Compound, System, Theory, Remark, Result
α-cristobalite SiO2(101) with 4.9 single silanols per nm², "C atom (in a molecule with no bond to the surface; bonded to 2 H and 2 C; one of 2 alike) of intact adsorbed BuNH2, coverage 0.61 per nm²", r²SCAN ΔSCF on r²SCAN+rVV10 geometries, not checked against measurements, "core-level C 1s binding-energy shift (relative to C bonded to 2 H and 2 C in gaseous BuNH2, 1.52 and 1.52 Å from its heavy neighbours) -0.35 eV; initial-state part of the C 1s shift (relative to C bonded to 2 H and 2 C in gaseous BuNH2, 1.52 and 1.52 Å from its heavy neighbours) 0.31 eV; final-state (screening) part of the C 1s shift (relative to C bonded to 2 H and 2 C in gaseous BuNH2, 1.52 and 1.52 Å from its heavy neighbours) -0.66 eV"
"Ru(0001)-p(2×2)-O (θ = 1/4, hcp sites)", "C atom (in C5CrO5; bonded to O and Cr; one of 3 alike) of reacted Cr(CO)6 (split into C5CrO5 (on Ru) and CO (on Ru)), coverage = 0.99/nm2", PBEsol ΔSCF on r²SCAN+rVV10 geometries, not checked against measurements; other products may be lower, "carbon 1s binding energy plus the work function of the adsorbate-free surface, relative to the 1s binding energy of carbon bonded to oxygen and chromium in Cr(CO)6 vapor -2.42 eV"